DFT results

DD-r2SCAN gives Br_O in monoclinic hafnia in P2_1/c, No. 14 (on the O site with 3 Hf neighbours at a mean 2.08 Å, net spin 1 μB at charge +2 and 0 μB at charge +1) (remark: it has rearranged away from the named sites; one charge is never the lowest (negative U); such values missed their lab check) a relaxation energy (charge +2, from the geometry of charge +1) of 1.19 eV, a Huang Rhys factor (charge +2, from the geometry of charge +1) of 44, an effective phonon energy (charge +2, along the +2/+1 configuration coordinate) of 22 meV, a relaxation energy (charge +1, from the geometry of charge +2) of 1.47 eV, a Huang Rhys factor (charge +1, from the geometry of charge +2) of 54 and an effective phonon energy (charge +1, along the +2/+1 configuration coordinate) of 23 meV.
HISS predicts that the (V_Si–Ga_Si) defect complex in diamond cubic silicon in Fd-3m, No. 227 (net spin 0 μB at charge +1 and 1 μB at charge 0) (remark: such values missed their lab check) has a relaxation energy (charge +1, from the geometry of charge 0) of 0.20 eV, a Huang Rhys factor (charge +1, from the geometry of charge 0) of 14, an effective phonon energy (charge +1, along the +1/0 configuration coordinate) of 15 meV, a relaxation energy (charge 0, from the geometry of charge +1) of 0.06 eV, a Huang Rhys factor (charge 0, from the geometry of charge +1) of 4.9 and an effective phonon energy (charge 0, along the +1/0 configuration coordinate) of 12 meV.
DFT (r2SCAN) predicts that Re_Si in α-quartz silicon dioxide in P3_221, No. 154 (net spin 4 μB at charge -1 and 3 μB at charge -2, in a metastable form at charge -1) (remark: a lower electronic state was found; from an extrapolated curve; such values missed their lab check) has a relaxation energy (charge -2, from the geometry of charge -1) of 2.66 eV.
DD-r2SCAN gives Mg_Si in 4H-silicon carbide (on the quasi-cubic site of Si, net spin 2 μB at charge 0 and 1 μB at charge -1) (remark: such values missed their lab check) a relaxation energy (charge 0, from the geometry of charge -1) of 0.32 eV, a Huang Rhys factor (charge 0, from the geometry of charge -1) of 4.5, an effective phonon energy (charge 0, along the 0/-1 configuration coordinate) of 61 meV, a relaxation energy (charge -1, from the geometry of charge 0) of 0.35 eV, a Huang Rhys factor (charge -1, from the geometry of charge 0) of 4.6 and an effective phonon energy (charge -1, along the 0/-1 configuration coordinate) of 67 meV.
HISS gives Ir_i in β-silicon nitride (net spin 1 μB at charge +2 and 2 μB at charge +1) (remark: such values missed their lab check) a relaxation energy (charge +2, from the geometry of charge +1) of 1.19 eV, a Huang Rhys factor (charge +2, from the geometry of charge +1) of 20, an effective phonon energy (charge +2, along the +2/+1 configuration coordinate) of 54 meV, a relaxation energy (charge +1, from the geometry of charge +2) of 1.21 eV, a Huang Rhys factor (charge +1, from the geometry of charge +2) of 23 and an effective phonon energy (charge +1, along the +2/+1 configuration coordinate) of 46 meV.
DD-r2SCAN predicts that S_Ge in diamond-cubic germanium (net spin 0 μB at charge +2 and 1 μB at charge +1) (remark: such values missed their lab check) has a relaxation energy (charge +2, from the geometry of charge +1) of 0.02 eV, a Huang Rhys factor (charge +2, from the geometry of charge +1) of 1.2, an effective phonon energy (charge +2, along the +2/+1 configuration coordinate) of 20 meV, a relaxation energy (charge +1, from the geometry of charge +2) of 0.02 eV, a Huang Rhys factor (charge +1, from the geometry of charge +2) of 1.2 and an effective phonon energy (charge +1, along the +2/+1 configuration coordinate) of 20 meV.